Crystal	Symmetry	Method	Bulk modulus K [GPa]
Na$_{2}$ZnSiSe$_{2}$S$_{2}$	C2	DFT (r2SCAN)	29
Rb$_{4}$SnPbAs$_{4}$	I222	PET-OMat-S (machine-learned potential)	16
Sc2Ge	P63/mmc	DFT (PBEsol)	87
Ba$_{2}$SrCaCu	P4/mmm	DFT (PBEsol)	16
B$_{4}$AsP$_{3}$	Cm	GFN1-xTB (tight binding)	159
antiperovskite Ca3SnO	Pm-3m	DFT (r2SCAN)	61
Zr4InSiC2	P-6m2	DFT (PBEsol)	143
ordered Ga$_{0.5}$Al$_{0.5}$S	Pnma	DFT (PBEsol)	38